Calculated properties

compound  theory  remark  result
SnO₂ (110) [P4₂/mnm] on top of Ga₂AsP (100) [P4̄m2] [zincblende (110)]  r2SCAN+rVV10  -  separation work 1.47 J/m2; d_min (film–substrate) 1.67 angstrom; dipole potential step across the interface 0.96 eV
Ti₃AlN (111) [Pm3̄m] on top of La₂O₃ (0001) [P3̄m1]  r2SCAN+rVV10  this method failed a lab check: work of separation  separation work 2.07 J/m2
Bi/N-terminated diamond (110) Schottky contact  DFT-r2SCAN  -  interface energy per unit area 6.30 J/m2
Rh(111) on SnO2(101) (rutile structure)  r2SCAN+rVV10 with HSE06 band edges  -  barrier height ΦBn 0.29 eV
Y₃Si₅/AlAs (001) Schottky contact  r2SCAN with HSE06 band edges  this method failed a lab check: a barrier's change between two contacts on one III–V crystal; this method failed a lab check: a barrier's change between two nitrides or other such compounds on Si or Ge  barrier height ΦBn 0.33 eV; barrier height ΦBp 1.66 eV
P-3m1 PtSe2(0001) on Im-3m Cs(110)  r2SCAN+rVV10  -  separation work 0.74 J/m2; d_min (film–substrate) 3.42 angstrom; interfacial contact potential 2.79 eV
V₂Ga₅/AlP (001) Schottky contact  DFT-r2SCAN  -  interface energy per unit area 1.08 J/m2
WC (101̄0) [P6̄m2] on top of MgSc₂S₄ (100) [Fd3̄m]  r2SCAN+rVV10  -  d_min (film–substrate) 1.79 angstrom
Er₅Si₃/Si (001) Schottky contact, with segregated Pd  DFT-r2SCAN  -  interface energy per unit area 0.26 J/m2
Fd-3m C(110) on P63mc InN(10-10)  r2SCAN+rVV10  -  d_min (film–substrate) 1.49 angstrom
amorphous Ta₀.₇Ga₀.₃O₂.₂/GaN interface  r2SCAN with hybrid band edges  a learned potential made the glass  hole tunneling barrier 1.371 eV
Ru₂Si (010) [Pnma] on top of CuBS₂ (101) [I4̄2d]  r2SCAN+rVV10  this method failed a lab check: work of separation  separation work 1.95 J/m2
In₀.₀₆₂₅Al₀.₈₁₂₅Ga₀.₁₂₅P/AlP heterojunction, pseudomorphic on GaP(110)  HSE06 + SOC  -  conduction band offset of AlP with respect to In₀.₀₆₂₅Al₀.₈₁₂₅Ga₀.₁₂₅P -0.082 eV; valence band offset of In₀.₀₆₂₅Al₀.₈₁₂₅Ga₀.₁₂₅P with respect to AlP 0.159 eV; calculated band gap Eg of In₀.₀₆₂₅Al₀.₈₁₂₅Ga₀.₁₂₅P 2.116 eV; calculated band gap Eg of AlP 2.193 eV
Nb₃S₄ (101̄0) [P6₃/m] on top of Ti₅Si₄ (001) [P4₁2₁2]  r2SCAN+rVV10  -  separation work 1.94 J/m2; d_min (film–substrate) 2.33 angstrom; interfacial contact potential 0.04 eV
amorphous ZrO₂ with a crystalline Ti₃WN₄ metal gate, with 7 O/nm² at the interface  DFT-r2SCAN  a learned potential made the glass; this method failed its lab check  metal gate effective work function 4.962 eV
Cu₂ZnGeSe₄ (001) [I4̄2m] on top of Ag₂ZnSnS₄ (001) [I4̄2m]  r2SCAN+rVV10  -  separation work 1.03 J/m2; d_min (film–substrate) 2.28 angstrom; dipole potential step across the interface 0.25 eV